r²SCAN+U gives Na5Co3F12 (space group P-62m) a shear modulus of 31 GPa and an E of 79 GPa.
r2SCAN predicts that TiNiP2 (space group No. 194) has a cell volume per atom of 13.8 Å^3/atom.
r2SCAN gives CoMn2O4 (space group I41/amd) a cell volume per atom of 10.7 Å^3/atom.
Boltzmann equation in the hybrid HSE06 predicts that Mg3ZnO4 (space group Pm-3m) (temperature: 300) has an average κ_L at room temperature (HSE06, BTE) of 22.16 W m⁻¹ K⁻¹, a smallest eigenvalue of κ_lat (HSE06, phonon BTE, T = 300 K) of 22.16 W m⁻¹ K⁻¹, an anisotropy factor κ_lat(max)/κ_lat(min) at room temperature from the BTE with the HSE06 hybrid functional of 1.00, a mean relative phonon linewidth at room temperature (BTE, HSE06) of 1.61 % and a relative coherence contribution to the lattice thermal conductivity at room temperature (BTE, HSE06) of 2.93 %.
HSEsol gives KAgNb4P2S20 (space group No. 1) a cell volume per atom of 23.3 Å^3/atom.
r²SCANh, of the electrons alone, at long wavelengths gives Pb2TmSbO6 (space group No. 15) an optical anisotropy Δn of 0.017 and a refractive index of 2.217.
r²SCAN+rVV10 gives CdSe (space group P3221) a largest principal value of the r2SCAN BTE lattice thermal conductivity tensor at room temperature of 0.79 W m⁻¹ K⁻¹.
Boltzmann equation in r²SCAN, with Cd's mass set to 65.4 gives Cu2CdGeSe2S2 (space group No. 31) (temperature: 300, mass of: Cd, mass: 65.4) a wave-like tunneling fraction of the lattice thermal conductivity at room temperature from the Boltzmann transport equation in r2SCAN with the mass of one element altered of 4.05 %, a 4-phonon to total scattering rate ratio τ_4ph⁻¹/τ_tot⁻¹ for heat-carrying modes with one element's mass rescaled (phonon BTE, r2SCAN, 300 K) of 12.1 %, a phonon mean free path at 50% cumulative lattice thermal conductivity at room temperature (BTE, r2SCAN, one element's mass changed) of 120.2 nm, a BTE-calculated LTC along the a axis at room temperature using r2SCAN with one element assigned a different mass of 3.70 W m⁻¹ K⁻¹, a κ_L along b at room temperature (r2SCAN, phonon BTE, modified mass for one element) of 2.83 W m⁻¹ K⁻¹ and a c-axis lattice thermal conductivity at room temperature from the Boltzmann transport equation in r2SCAN with the atomic mass of one element altered of 3.69 W m⁻¹ K⁻¹.
r2SCAN predicts that CaTm3Mn4Si4 (space group No. 99) has a bulk modulus K of 80 GPa.
TASK predicts that Y(OH)S (space group No. 62) has a theoretical TASK lowest direct band gap minus fundamental band gap of 0.00 eV.
HSE06 predicts that CaNb2O4 (space group No. 57) has a theoretical smallest valence-to-conduction band separation at the same k-point of 2.35 eV and a theoretical band-gap energy (incl. SOC) of 2.08 eV.
r²SCAN+rVV10 gives the (010) surface of Sb2Se3 (space group P21/c) a surface energy of 0.20 J m-2.